{"formula": "alpha-gallium mononitride", "case": "pair made of an aluminum-on-gallium substitution and a gallium vacancy, spin state with total moment 2 μB for defect charge -1 and 1 μB for defect charge -2", "xc": "r²SCAN + one-dimensional multiphonon theory with HSE06 coupling", "remark": "from an extrapolated curve; other routes probably dominate; such values missed their lab check badly, and real capture can be far faster", "hole capture cross-section σp at 300 K via direct multiphonon emission, defect charge q = -2 before capture [cm²]": 9.1e-20}
{"formula": "alpha-quartz silicon(IV) oxide", "sg": "P3221", "case": "pair made of a hafnium-on-silicon substitution and interstitial sodium, spin state with total moment 1 μB for defect charge 0 and 0 μB for defect charge -1", "xc": "HSE06 + one-dimensional multiphonon theory", "remark": "one charge is never the lowest (negative U); a lower electronic state was found; one vibration describes it poorly; such values missed their lab check badly, and real capture can be far faster", "direct MPE electron capture cross section at 300 K (initial charge 0) [cm²]": 1.3e-22, "direct MPE electron capture cross section at 450 K (initial charge 0) [cm²]": 8.3e-20, "direct multiphonon electron capture coefficient at 300 K for the defect in charge state 0 [cm³/s]": 2.2e-15, "thermal activation energy of σn near 300 K, electron capture at q = 0 [eV]": 0.50}
{"formula": "4H-carborundum", "case": "pair made of a phosphorus-on-carbon substitution and interstitial hydrogen, C site with quasi-cubic stacking, spin magnetic moments of 0 μB in the +2 charge state and 1 μB in the +1 charge state, with the +1 state in a metastable atomic configuration", "xc": "HSE06 + one-dimensional multiphonon theory", "remark": "one charge is never the lowest (negative U); it has rearranged away from the named sites; the pair isn't bound at some charges; one vibration describes it poorly; from an extrapolated curve; near or past the s-wave limit, so it only shows fast capture; such values missed their lab check badly, and real capture can be far faster", "direct MPE electron capture cross section at 300 K (initial charge +2) [cm²]": 4.3e-12, "direct MPE electron capture cross section at 150 K (initial charge +2) [cm²]": 9.2e-12, "direct MPE electron capture cross section at 450 K (initial charge +2) [cm²]": 2.6e-12, "direct multiphonon electron capture coefficient at 300 K for the defect in charge state +2 [cm³/s]": 8.5e-05, "thermal activation energy of σn near 300 K, electron capture at q = +2 [eV]": -0.03}
{"formula": "diamond cubic elemental silicon", "case": "pair made of an antimony substitutional and a silicon interstitial, spin state with total moment 1 μB for defect charge 0 and 0 μB for defect charge -1", "xc": "HSE06 + one-dimensional multiphonon theory", "remark": "it has rearranged away from the named sites; other routes probably dominate; such values missed their lab check badly, and real capture can be far faster", "direct MPE electron capture cross section at 300 K (initial charge 0) [cm²]": 1.4e-20, "direct MPE electron capture cross section at 150 K (initial charge 0) [cm²]": 4.3e-22, "direct MPE electron capture cross section at 450 K (initial charge 0) [cm²]": 1.5e-19, "direct multiphonon electron capture coefficient at 300 K for the defect in charge state 0 [cm³/s]": 2.9e-13, "thermal activation energy of σn near 300 K, electron capture at q = 0 [eV]": 0.15}